DFT results

CoNiAs (space group Pnma), neutral Ni-on-As antisite, 24-atom cell by PBEsol → N(E) within ~0.4 eV of E$_F$ 0.823 states/eV per atom, spin polarization near the Fermi level -22.31 %, M$_{tot}$ per cell 3.764 Bohr magnetons, largest atomic spin magnetic moment 0.870 Bohr magnetons
hexagonal RuV$_3$Zr$_2$ (space group No. 194) by HSE06 → N(E) within ~0.4 eV of E$_F$ 0.681 states/eV per atom
tetragonal Pd$_9$TaSb$_2$ (space group No. 123) by r²SCAN → N(E) within ~0.4 eV of E$_F$ 0.486 states/eV per atom
hexagonal AlNb$_2$TaB$_8$ (space group No. 191), substitutional C on the B site ($\mathrm{C_{B}}$) (site 2 of 2), substitution level 1/32 by v2-sregTM → N(E) within ~0.4 eV of E$_F$ 0.264 states/eV per atom
tetragonal Al$_3$NiRhRu (space group No. 99) by HSE06 → N(E) within ~0.4 eV of E$_F$ 0.182 states/eV per atom, Voigt–Reuss–Hill shear modulus 116.8 GPa, VRH Young's modulus 293.8 GPa, single-crystal elastic constant C11 345.0 GPa, single-crystal elastic constant C12 143.3 GPa, single-crystal elastic constant C13 114.3 GPa
Ru2CoAl3 (space group P4/mmm), neutral Ru vacancy, 24-atom cell by rSCAN → N(E) within ~0.4 eV of E$_F$ 0.577 states/eV per atom
tetragonal PdPt$_3$Sr$_2$Si$_4$ (space group No. 115), neutral Sr-on-Pt antisite defect ($\mathrm{Sr_{Pt}}$) (4-fold site), 30-atom host supercell by r²SCAN → N(E) within ~0.4 eV of E$_F$ 0.414 states/eV per atom
tetragonal Au$_5$SiSb (space group No. 123) by r²SCAN (remark: doubtful) → N(E) within ~0.4 eV of E$_F$ 0.271 states/eV per atom
Hf3AlN (space group Cmcm), In substituting for Al, 1 in 6 by HSE06 → N(E) within ~0.4 eV of E$_F$ 0.376 states/eV per atom
C15 Ni$_2$Np, substitutional Fe on the Ni site ($\mathrm{Fe_{Ni}}$), 6.25% Fe substitution by LDA (remark: doubtful) → N(E) within ~0.4 eV of E$_F$ 1.984 states/eV per atom, spin polarization near the Fermi level 44.66 %, M$_{tot}$ per cell 23.91 Bohr magnetons, largest atomic spin magnetic moment 2.763 Bohr magnetons
trigonal SnPdY (space group No. 157), neutral Sn monovacancy ($\mathrm{V_{Sn}}$), 27-atom host supercell by r²SCAN → N(E) within ~0.4 eV of E$_F$ 0.460 states/eV per atom
tetragonal Rh$_9$HfSc$_2$ (space group No. 123), substitutional Zr on the Sc site ($\mathrm{Zr_{Sc}}$), substitution level 1/8 by PBEsol → N(E) within ~0.4 eV of E$_F$ 0.937 states/eV per atom
Ag12InAu3 (space group Im-3m) by PBEsol → N(E) within ~0.4 eV of E$_F$ 0.256 states/eV per atom, ΔE$_{mix}$ vs. Pm$\bar{3}$m Ag$_3$In and Pm$\bar{3}$m Ag$_3$Au -3.637 meV atom⁻¹
B19 PdTi, substitutional Pt on the Pd site ($\mathrm{Pt_{Pd}}$), substitution level 1/16 by BEEF-vdW → N(E) within ~0.4 eV of E$_F$ 1.295 states/eV per atom
CaInB2O6 (space group R-3) by r2SCAN-L → N(E) within ~0.4 eV of E$_F$ 0.474 states/eV per atom
orthorhombic Ga$_2$Ba$_3$Si$_2$ (space group No. 71) by optPBE-vdW → N(E) within ~0.4 eV of E$_F$ 0.479 states/eV per atom
Zr6AuSn (space group Pm-3), Cd substituting for Sn, 1 in 4 by HSE06 → N(E) within ~0.4 eV of E$_F$ 0.665 states/eV per atom
monoclinic NbSe$_4$ (space group No. 15) by r²SCAN (remark: doubtful: the cell's symmetry or starting geometry may have kept it from a lower structure) → N(E) within ~0.4 eV of E$_F$ 0.250 states/eV per atom
rhombohedral V$_2$CS (space group No. 166), substitutional I on the S site ($\mathrm{I_{S}}$), substitution level 1/7 by HISS → N(E) within ~0.4 eV of E$_F$ 0.308 states/eV per atom
YNb2Al4 (space group I4/mmm), neutral Al-on-Nb antisite, 28-atom cell by TPSS (remark: doubtful: the average over energy may be far from the value at the Fermi level itself, and can even change the other way) → N(E) within ~0.4 eV of E$_F$ 0.591 states/eV per atom
HfCrSi (space group Pnma), Ta substituting for Hf, 1 in 8 by PBEsol → N(E) within ~0.4 eV of E$_F$ 0.743 states/eV per atom
rhombohedral triiron tetraselenide (Fe$_3$Se$_4$) (space group No. 148), substitutional Ni on the Fe site ($\mathrm{Ni_{Fe}}$), substitution level 1/12 by r²SCAN → N(E) within ~0.4 eV of E$_F$ 0.553 states/eV per atom, spin polarization near the Fermi level -3.33 %, M$_{tot}$ per cell 29.88 Bohr magnetons, largest atomic spin magnetic moment 2.796 Bohr magnetons
epsilon-FeSi-type nickel monosilicide, substitutional Cu on the Si site ($\mathrm{Cu_{Si}}$), substitution level 1/16 by PBEsol → N(E) within ~0.4 eV of E$_F$ 0.321 states/eV per atom
ZrTi2N3 (space group P-3m1), neutral H interstitial, 48-atom cell by r²SCAN → N(E) within ~0.4 eV of E$_F$ 0.377 states/eV per atom
Ba2DySbO6 (space group Fm-3m) by TM → N(E) within ~0.4 eV of E$_F$ 0.405 states/eV per atom, spin polarization near the Fermi level -100 %, largest atomic spin magnetic moment 4.759 Bohr magnetons
orthorhombic Cu$_2$La$_2$O$_5$ (space group No. 55), substitutional Hf on the La site ($\mathrm{Hf_{La}}$), substitution level 1/8 by HSE06 → N(E) within ~0.4 eV of E$_F$ 0.199 states/eV per atom
tetragonal Y$_8$Si$_5$As (space group No. 82) by HSE06 → N(E) within ~0.4 eV of E$_F$ 0.540 states/eV per atom
tetragonal AlZnBaSi$_2$ (space group No. 119), substitutional Co on the Si site ($\mathrm{Co_{Si}}$), 25% Co substitution by r²SCAN → N(E) within ~0.4 eV of E$_F$ 0.428 states/eV per atom
triclinic OsKOCl$_4$ (space group No. 2) by OFR2 → N(E) within ~0.4 eV of E$_F$ 0.523 states/eV per atom, spin polarization near the Fermi level -32.47 %, largest atomic spin magnetic moment 0.593 Bohr magnetons
Ti3Ta2NbRu6 (space group P4mm), neutral Nb-on-Ti antisite (site 1 of 3), 24-atom cell by PBEsol → N(E) within ~0.4 eV of E$_F$ 1.081 states/eV per atom
trigonal AgNiCo$_8$ (space group No. 156) by PBEsol+SOC → N(E) within ~0.4 eV of E$_F$ 0.935 states/eV per atom, largest atomic spin magnetic moment 1.671 Bohr magnetons, max. abs. orbital moment on a single atom 0.083 Bohr magnetons
tetragonal Cu$_2$AgY$_5$ (space group No. 140), neutral Y monovacancy ($\mathrm{V_{Y}}$) (12-fold site), 32-atom host supercell by r²SCAN → N(E) within ~0.4 eV of E$_F$ 1.116 states/eV per atom